| crystal | symmetry | system | functional | remark | result | lab value |
|---|---|---|---|---|---|---|
| SrMgSe$_{2}$ | P4/mmm | - | DFT (r2SCAN) | - | formation energy -1.74 eV per atom | - |
| B$_{6}$P$_{5}$N | P31m | - | PET-MAD-S 1.6 (machine-learned potential) | - | Voigt–Reuss–Hill shear modulus 174.4 GPa; Young's modulus (Voigt–Reuss–Hill average) 398.4 GPa; elastic constant C$_{11}$ 436.8 GPa; elastic constant C$_{12}$ 78.84 GPa; elastic constant C$_{13}$ 36.21 GPa; elastic constant C$_{33}$ 492.2 GPa | - |
| Li3InGa | R3m | neutral Li-on-In antisite, 35-atom cell, from the pure elements | PW91 | doubtful: it includes the strain energy of another functional's geometry | energy of formation 0.49 eV | - |
| rock-salt silver monochloride(001) | - | 5.4 Å thin film | DFT (r2SCAN) | - | conduction band minimum below the vacuum level 4.03 eV | AgCl (Fm-3m): electron affinity = 3 eV |